First-principles data

r²SCAN predicts that a Zn atom (neighbours O at 1.94, 1.98 and 2.00 Å; H at 1.64 Å; nearest metal Zn at 2.74 Å; 1.64 Å from the defect) at an O vacancy holding one H (charge -1; as H on metal; the missing O was bonded to 2 In and 2 Zn; nearest metals Zn at 1.9 Å, In at 1.9 Å, Zn at 2.1 Å, In at 2.4 Å and Zn at 2.7 Å) in a-InZnO (In:Zn = 1:3) (remark: such values missed their lab check; a learned potential made the glass; it may ionize in a larger cell; metals trap two of the electrons, and in HSE06 such forms are almost never as stable as charge +1) has a ⁶⁷Zn quadrupole coupling C_Q (eQV_zz/h) of -11.4 MHz and an electric-field-gradient (EFG) asymmetry η of 0.39.
r²SCAN predicts that a Zn atom (bonded to 4 O at 1.95 to 2.05 Å) in a-InZnO (In:Zn = 1:5) (pristine structure from quench run 6) (remark: such values missed their lab check; a learned potential made the glass) has a ⁶⁷Zn quadrupole coupling C_Q (eQV_zz/h) of 15.5 MHz and an electric-field-gradient (EFG) asymmetry η of 0.74.
LAK on r2SCAN geometries predicts that a Zn atom (bonded to 4 O; 3.23 Å from the defect) at interstitial H (charge -1; as a hydroxyl; nearest metals Zn at 2.5 Å, Zn at 2.5 Å, In at 2.7 Å, In at 2.9 Å and Zn at 3.0 Å) in a-InZnO (In:Zn = 1:2) (remark: such values missed their lab check; a learned potential made the glass; it may ionize in a larger cell; metals trap two of the electrons, and in HSE06 such forms are almost never as stable as charge +1; includes a lasting rearrangement of the glass) has a ⁶⁷Zn quadrupole coupling C_Q (eQV_zz/h) of -31.0 MHz.
HSE06 on r2SCAN geometries gives a Zn atom (bonded to 4 O; 2.89 Å from the defect) at an O vacancy with one H 2.9 Å away (charge -1; as H on metal; the missing O was bonded to 3 In; the metals nearest to the vacant site are In at 1.9 Å, In at 1.9 Å, In at 2.0 Å, Zn at 2.9 Å and Ga at 3.5 Å) in non-crystalline InGaZnO₄ formed by cooling at 3 kelvin per picosecond (remark: such values missed their lab check; a learned potential made the glass; metals trap two of the electrons, and in HSE06 such forms are almost never as stable as charge +1; includes a lasting rearrangement of the glass) a ⁶⁷Zn quadrupole coupling C_Q (eQV_zz/h) of 19.4 MHz.
r²SCAN gives a Zn atom (bonded to 4 O; 3.78 Å from the defect) at an O vacancy (charge +2; the missing O was bonded to 1 Ga and 3 Zn; nearest metals Zn at 1.8 Å, Zn at 2.1 Å, Zn at 2.3 Å, Ga at 2.5 Å and Zn at 3.2 Å) in a-GaZnO (Ga:Zn = 1:5) (remark: such values missed their lab check; a learned potential made the glass) a ⁶⁷Zn quadrupole coupling C_Q (eQV_zz/h) of 10.2 MHz and an electric-field-gradient (EFG) asymmetry η of 0.50.
HSE06 on r2SCAN geometries predicts that a Zn atom (bonded to 4 O; 2.64 Å from the defect) at an O vacancy with one H 2.2 Å away (charge -1; as H on metal; the missing O was bonded to 2 Ga and 2 Zn; the metals nearest to the vacant site are Ga at 1.4 Å, Ga at 1.6 Å, Zn at 2.1 Å, Zn at 2.6 Å and Zn at 2.7 Å) in amorphous Ga-Zn oxide (Ga:Zn = 1:1) (remark: such values missed their lab check; a learned potential made the glass; metals trap two of the electrons) has a ⁶⁷Zn quadrupole coupling C_Q (eQV_zz/h) of 36.8 MHz.
LAK on r2SCAN geometries predicts that a Zn atom (bonded to 4 O; 3.72 Å from the defect) (the higher in coupling of 2 such) at interstitial H (charge -1; as a hydroxyl; nearest metals Ga at 2.3 Å, Ga at 2.5 Å, Ga at 2.5 Å, Zn at 3.0 Å and Zn at 3.5 Å) in a-GaZnO (Ga:Zn = 1:2) (remark: such values missed their lab check; a learned potential made the glass; metals trap two of the electrons, and in HSE06 such forms are almost never as stable as charge +1) has a ⁶⁷Zn quadrupole coupling C_Q (eQV_zz/h) of 31.1 MHz.
HSE06 on r2SCAN geometries gives a Zn atom (bonded to 4 O; 3.61 Å from the defect) at interstitial H (charge +1; as a hydroxyl; nearest metals Zn at 2.4 Å, Zn at 2.4 Å, Zn at 2.4 Å, Zn at 2.6 Å and In at 2.7 Å) in a-InGaZnO (In:Ga:Zn = 1:1:4) (remark: such values missed their lab check; a learned potential made the glass; includes a lasting rearrangement of the glass) a ⁶⁷Zn quadrupole coupling C_Q (eQV_zz/h) of 22.1 MHz.
r²SCAN gives a Zn atom (bonded to 4 O; 3.13 Å from the defect) at an O vacancy holding two H (charge +2; as one H on metal and a hydroxyl; the missing O was bonded to 2 Ga and 1 Zn; nearest metals Ga at 1.8 Å, Ga at 1.9 Å, Zn at 3.2 Å, Ga at 3.4 Å and Ga at 3.5 Å) in a-GaZnO (Ga:Zn = 2:1) (remark: such values missed their lab check; a learned potential made the glass) a ⁶⁷Zn quadrupole coupling C_Q (eQV_zz/h) of -13.5 MHz and an electric-field-gradient (EFG) asymmetry η of 0.77.
LAK on r2SCAN geometries gives a Zn atom (bonded to 4 O; 2.34 Å from the defect) at an O vacancy holding one H (charge -1; as H on metal; the missing O was bonded to 1 In, 1 Ga and 2 Zn; nearest metals Zn at 1.9 Å, Zn at 2.0 Å, Ga at 2.0 Å, In at 2.2 Å and Zn at 2.8 Å) in a-InGaZnO (In:Ga:Zn = 1:3:6) (remark: such values missed their lab check; a learned potential made the glass; it may ionize in a larger cell; metals trap two of the electrons, and in HSE06 such forms are almost never as stable as charge +1) a ⁶⁷Zn quadrupole coupling C_Q (eQV_zz/h) of 31.7 MHz.
LAK on r2SCAN geometries gives a Zn atom (bonded to 3 O and 1 H; to 4 O without the defect; 1.71 Å from the defect) at an O vacancy holding one H (charge -1; as H on metal; the missing O was bonded to 1 In and 3 Zn; nearest metals Zn at 1.7 Å, In at 1.8 Å, Zn at 2.2 Å, Zn at 2.5 Å and Zn at 3.5 Å) in a-InGaZnO (In:Ga:Zn = 1:1:2) (remark: such values missed their lab check; a learned potential made the glass; it may ionize in a larger cell; metals trap two of the electrons, and in HSE06 such forms are almost never as stable as charge +1) a ⁶⁷Zn quadrupole coupling C_Q (eQV_zz/h) of 30.4 MHz.
HSE06 on r2SCAN geometries gives a Zn atom (bonded to 4 O at 1.89 to 2.00 Å) in a-InGaZnO (In:Ga:Zn = 2:1:3) (pristine structure from quench run 5) (remark: such values missed their lab check; a learned potential made the glass) a ⁶⁷Zn quadrupole coupling C_Q (eQV_zz/h) of -20.1 MHz.
HSE06 on r2SCAN geometries predicts that a Zn atom (bonded to 4 O at 1.92 to 2.15 Å) in a-InGaZnO (In:Ga:Zn = 1:3:2) (pristine structure from quench run 6) (remark: such values missed their lab check; a learned potential made the glass; the sign means little, as η is near 1) has a ⁶⁷Zn quadrupole coupling C_Q (eQV_zz/h) of -24.4 MHz.